DFT results

| compound | space group | case | theory | cleavage energy [J m-2] |
|---|---|---|---|---|
| WSSe | R3m | sheet, 1 layer | PBE+D3(BJ) | 0.59 |